ZnSrBaP2 (Cmc21)
functional: PET-MAD-S 1.6 (machine-learned potential)
bulk modulus: 47 GPa

(001)-oriented CuTiSb surface (I4/mmm), 13.4 Å thick film
functional: PET-MAD-S 1.6 (machine-learned potential)
surface energy: 0.94 J/m²

BiAu2Y2 (P4/mbm)
functional: PET-OMat-S (machine-learned potential)
volume: 24.8 Å³ per atom

(11-20)-oriented VBaF6 surface (R-3), 3.7 Å thick film
functional: PBEsol
surface energy: 0.24 J/m²

Mn2WSi (Cmmm)
functional: r²SCAN
computed band gap: 0.00 eV

AlGaInN2P (C2)
functional: mBEEF
remark: doubtful: it includes the strain energy of another functional's geometry
formation energy: -0.40 eV per atom

Pt5In (C2/m), neutral Pt vacancy (site 3 of 3), 36-atom cell
functional: r²SCAN
density of states within about 0.4 eV of the Fermi level: 0.814 states/eV per atom

(100)-oriented InPd2Ti2 surface (P4/mbm), 14.7 Å thick film
functional: r²SCAN
mean distance to the nearest neighbour: 2.658 Å
distance between the film's outermost nuclei: 12.93 Å
shortest distance between two atoms: 2.539 Å

InScTe3 (Cc), Mn-on-Sc substitution, on 1 of 6 sublattice sites
functional: PET-OMat-S (machine-learned potential)
remark: doubtful: it includes the strain energy of another functional's geometry
substitution energy: 2.97 eV

(110)-oriented ReTl2Cl2Br4 surface (C2/m), 23.0 Å thick film
functional: HISS
remark: not the ground state
ionization potential: 7.22 eV

(10-10)-oriented Al3PtMg3Ge2 surface (P-62m), 11.7 Å thick film
functional: PBEsol
work function: 3.85 eV

Ag2Cu3, (101) film, about 8 Å thick, with Ti for the outermost Ag
functional: HSE06
net magnetic moment: 0.30 μB per atom